DFT results

| compound | space group | system | experiment | method | result |
|---|---|---|---|---|---|
| cubic perovskite RbZnF3 | Pm-3m | - | - | DFT-r2SCAN | lowest zone-centre optic mode frequency (negative when imaginary) 125.2 cm-1; average κ<sub>L</sub> at 300 K 3.561 W m-1 K-1; lattice thermal conductivity (κ<sub>xx</sub> + κ<sub>yy</sub> + κ<sub>zz</sub>)/3 at 300 K with one isotope per element 3.584 W m-1 K-1 |
| Zr<sub>2</sub>VN | Immm, No. 71 | - | - | PET-MAD-S 1.6 (machine-learned potential) | lowest zone-centre optic mode frequency (negative when imaginary) 150.4 cm-1 |
| LaAlGe (lanthanum aluminum germanide) | P-6m2, No. 187 | - | - | MACE-MPA-0 (machine-learned potential) | lowest zone-centre optic mode frequency (negative when imaginary) -43.71 cm-1 |
| Ta<sub>5</sub>Pd<sub>2</sub> | I4/mmm, No. 139 | +1.6% isotropic strain within the (001) plane | - | DFT-r2SCAN | lowest zone-centre optic mode frequency (negative when imaginary) 63.97 cm-1 |
| CsMg4PAs2 | P4/mmm | at 4.5 GPa | - | DFT-PBEsol | lowest zone-centre optic mode frequency (negative when imaginary) 69.95 cm-1 |
| SrAg<sub>2</sub>S<sub>2</sub> | P-3m1, No. 164 | - | - | vdW-DF3-opt1 | lowest zone-centre optic mode frequency (negative when imaginary) 68.55 cm-1 |
| eta-Ti<sub>3</sub>N<sub>2</sub> | R-3m, No. 166 | under 10 GPa pressure | - | HSE12 | lowest zone-centre optic mode frequency (negative when imaginary) 180.9 cm-1 |
| Y<sub>2</sub>TiRh<sub>3</sub> | P4/mmm, No. 123 | - | - | DFT-PBEsol | lowest zone-centre optic mode frequency (negative when imaginary) 65.87 cm-1; e-ph resistivity at 300 K (I ∥ ab) 32.05 μΩ·cm; c-axis electron-phonon resistivity at 300 K 28.74 μΩ·cm; electron-phonon coupling constant λ 0.458; electron MFP at 300 K 5.239 nm |
| PbSi<sub>7</sub> | Cm, No. 8 | - | - | GFN1-xTB (tight binding) | lowest zone-centre optic mode frequency (negative when imaginary) 36.58 cm-1 |
| Mg<sub>2</sub>PtZn<sub>3</sub> | R-3m, No. 166 | - | - | PET-OMat-S (machine-learned potential) | lowest zone-centre optic mode frequency (negative when imaginary) 63.81 cm-1 |
| Ba<sub>3</sub>MgO | Pm-3m, No. 221 | - | - | optB88-vdW | lowest zone-centre optic mode frequency (negative when imaginary) 45.45 cm-1 |
| CdIn<sub>2</sub>S<sub>4</sub> (cadmium thioindate) | I-42m, No. 121 | +1.5% [001]/[100] shear strain | unstrained CdIn2S4 (Fd-3m): electronic permittivity = 6.5, refractive index = 2.55 | DFT-r2SCAN | lowest zone-centre optic mode frequency (negative when imaginary) 67.47 cm-1; one-third of the trace of the high-frequency dielectric tensor 5.413; n<sub>∞</sub> (orientational average) 2.327 |